Calculations on an inhibitor layer of aniline (bound by aniline → C6H6N* + H*) on CoSi$_2$(111) (bare, Si-Co-Si termination) (1.10 nm² cell, 0.9 molecules per nm²) with r²SCAN+rVV10 yield an average N-Co distance in the surface bonds of 2.10 Å, an average N-Si distance in the surface bonds of 1.79 Å, a mean Bader charge of the largest adsorbed fragment of a molecule of -0.65 e and a change in surface dipole moment per simulation cell from the uninhibited surface (positive when its positive end faces outward) of 0.54 e Å.